First-principles data

Q: What does HISS give for an As dangling bond (backed by two Ga and one As) with added NH2 near the interface of Al2O3 on As-terminated GaAs(001) (in GaAs, 1.2 Å from the lower As-terminated GaAs(001)/Al2O3 interface (no. 2)) (remark: one site in one model; a lower structure may be missing; the passivant also bonds to other atoms; the same calculation in HSE06 missed its lab check)?
A: The E_t − E_v (0/-1), GaAs is 1.37 eV and the E_t − E_v (-1/-2), GaAs is 1.51 eV.

Task: estimate the TASK result for interstitial hydrogen close to the interface between pseudomorphic Al0.25Ga0.75As and GaAs(001) (7.0 Å from interface 2 on the GaAs side, q = +1: bonded to 1 As and 1 Ga, q = -1: bonded to 1 Ga) (remark: one site in one model; its depth differs with its charge; the same calculation in HSE06 missed its lab check).
Answer: E_t − E_v (+1/-1), GaAs 0.78 eV